DFT results

Formula  Case  Functional  Remark  Migration barrier of the pair of substitutional S and a vacancy on Cu sites (along [-101]) [eV]  Migration barrier of the pair of substitutional S and a vacancy on Cu sites (along [1-21]) [eV]
S diffusion along the coincidence interface of Cu(111) with two sheets of 2H-MoS2  matched at 19:12 surface cells, rotated by 6.6°, MoS2 strained by -0.2% and -0.2%  rev-vdW-DF2  the same calculation in r2SCAN missed its lab check; an idealized interface  0.72  0.72